| formula | case | method | remark | result |
|---|---|---|---|---|
| amorphous SiO<sub>2</sub> with 4.1×10¹⁴ OH/cm² | reaction O-H* + MoCl5 → O-MoCl4* + HCl at a full inhibitor layer of (dimethylamino)trimethylsilane (bound by SiMe3(NMe2) + H* → SiC3H9* + C2H7N; 2.8 per nm²), less one molecule per cell,, 1.45 nm² supercell, gas pressure 10 Pa | transition-state theory on HSE06-D3(BJ)//r2SCAN+rVV10 | not checked against measurements; one patch of a glass that a learned potential made; the slab has a lower form; with estimated vibrations | Arrhenius activation energy of the reaction from the adsorbed state (400 °C) 0.87 eV; log10 of the rate constant of the reaction from the adsorbed state in s⁻¹ (400 °C) 5.6; log10 of the reaction probability per collision (400 °C) -6.0 |
| non-crystalline Si<sub>3</sub>N<sub>4</sub> with 4.3 surface NH<sub>2</sub> and 4.3 surface NH per square nanometer | reaction N-H* + Hf(NMe2)4 → N-Hf(NMe2)3* + HNMe2 (Hf(NMe2)4 = tetrakis(dimethylamido)hafnium) at a full inhibitor layer of 2,2,6,6-tetramethyl-3,5-heptanedione (enol) (bound by Hthd + NH2* → C11H19O2* + NH3; 1.7 per nm²), 1.16 nm² supercell, gas pressure 10 Pa | transition-state theory on r2SCAN+rVV10 | not checked against measurements; from a constrained structure, not a true saddle; its edge-sharing tetrahedra may be unusually reactive; one patch of a glass that a learned potential made; the slab has a lower form; with estimated vibrations | Arrhenius activation energy of the reaction from the adsorbed state (250 °C) 6.08 eV; log10 of the prefactor of the reaction from the adsorbed state in s⁻¹ (250 °C) 8.6; log10 of the rate constant of the reaction from the adsorbed state in s⁻¹ (250 °C) -50.0; log10 of the reaction probability per collision (250 °C) -63.5 |
| clean Ru(0001) surface | reaction HfCp(NMe2)3 → C11H22HfN3* + H* (by C-H scission; HfCp(NMe2)3 = (cyclopentadienyl)tris(dimethylamido)hafnium) at a full inhibitor layer of isopropanol (bound by iPrOH → C3H7O* + ½ H2; 3.8 per nm²), less one molecule per cell,, 1.57 nm² supercell, gas pressure 10 Pa | transition-state theory on rev-vdW-DF2//r2SCAN+rVV10 | not checked against measurements; an unconfirmed saddle; the inhibitors move aside, over an unknown barrier; with estimated vibrations | Arrhenius activation energy of the reaction from the adsorbed state (250 °C) 0.58 eV; log10 of the rate constant of the reaction from the adsorbed state in s⁻¹ (250 °C) 7.5; log10 of the reverse rate constant in s⁻¹ (250 °C) 6.2; log10 of the reaction probability per collision (250 °C) -5.0 |
| clean Co(0001) surface | reaction Hf(NMe2)4 → C8H23HfN4* + H* (by C-H scission; Hf(NMe2)4 = tetrakis(dimethylamido)hafnium) at a full inhibitor layer of (dimethylamino)trimethylsilane (bound by SiMe3(NMe2) → SiC5H14N* + ½ H2; 2.0 per nm²), less one molecule per cell,, 1.47 nm² supercell, gas pressure 10 Pa | transition-state theory on rev-vdW-DF2//r2SCAN+rVV10 | not checked against measurements; an unconfirmed saddle; with estimated vibrations | Arrhenius activation energy of the reaction from the adsorbed state (250 °C) 0.60 eV; log10 of the rate constant of the reaction from the adsorbed state in s⁻¹ (250 °C) 4.1; log10 of the reverse rate constant in s⁻¹ (250 °C) 0.7; log10 of the reaction probability per collision (250 °C) -6.3 |
| TiN(100) (clean surface) | reaction [C5H7O2]* + WCl5 → Cl* + [C5H7O2]WCl4* at a full inhibitor layer of acetylacetone (enol) (bound by Hacac → C5H7O2* + ½ H2; 3.4 per nm²), 1.78 nm² supercell, gas pressure 10 Pa | transition-state theory on r2SCAN+rVV10 | not checked against measurements; each molecule is taken to wait as the bound ion; the adsorbed precursor is ionized, so this holds only at about one per cell; with estimated vibrations | Arrhenius activation energy of the reaction from the adsorbed state (400 °C) 2.05 eV; log10 of the prefactor of the reaction from the adsorbed state in s⁻¹ (400 °C) 10.6; log10 of the rate constant of the reaction from the adsorbed state in s⁻¹ (400 °C) -4.7; log10 of the forward rate per site in s⁻¹, ignoring the reverse reaction (400 °C) -5.4 |
| amorphous Al<sub>2</sub>O<sub>3</sub> with 7.2×10¹⁴ OH/cm² | reaction [C2H5S]* + Mo(CO)6 → [C2H5S]Mo(CO)5* + CO at a full inhibitor layer of ethanethiol (bound by EtSH + OH* → C2H5S* + H2O; 4.5 per nm²), 1.11 nm² supercell, gas pressure 10 Pa | transition-state theory on optB88-vdW//r2SCAN+rVV10 | not checked against measurements; one patch of a glass that a learned potential made; the slab has a lower form; with estimated vibrations | Arrhenius activation energy of the reaction from the adsorbed state (250 °C) 1.16 eV; log10 of the rate constant of the reaction from the adsorbed state in s⁻¹ (250 °C) 1.6; log10 of the reverse rate constant in s⁻¹ (250 °C) 8.9; log10 of the reaction probability per collision (250 °C) -10.1 |
| clean W(110) surface | reaction C5H13O2Si* + H2 → C5H14O2Si + H* at a full inhibitor layer of trimethoxy(propyl)silane (bound by Si(nPr)(OMe)3 → SiC5H13O2* + CH2O* + ½ H2; 2.0 per nm²), 1.48 nm² supercell, gas pressure 10 Pa | transition-state theory on optB88-vdW//r2SCAN+rVV10 | r2SCAN+rVV10 missed its lab check on layers' densities and losses; a higher saddle may lie on the way; the reference surface relaxed to a lower form | Arrhenius activation energy of the reaction from the adsorbed state (250 °C) 0.10 eV; log10 of the rate constant of the reaction from the adsorbed state in s⁻¹ (250 °C) 7.5; log10 of the reverse rate constant in s⁻¹ (250 °C) 12.5; log10 of the reaction probability per collision (250 °C) -7.7 |
| clean Mo(110) surface | reaction [C5H4N]* + Mo(CO)6 → [C5H4N]Mo(CO)5* + CO at a full inhibitor layer of pyridine (bound by pyridine → C5H4N* + ½ H2; 4.6 per nm²), 1.54 nm² supercell, gas pressure 10 Pa | transition-state theory on r2SCAN+rVV10 | not checked against measurements; a higher saddle may lie on the way; from a constrained structure, not a true saddle; with estimated vibrations | Arrhenius activation energy of the reaction from the adsorbed state (250 °C) 3.11 eV; log10 of the prefactor of the reaction from the adsorbed state in s⁻¹ (250 °C) 9.0; log10 of the rate constant of the reaction from the adsorbed state in s⁻¹ (250 °C) -21.0; log10 of the reverse rate constant in s⁻¹ (250 °C) -5.9; log10 of the reaction probability per collision (250 °C) -34.3 |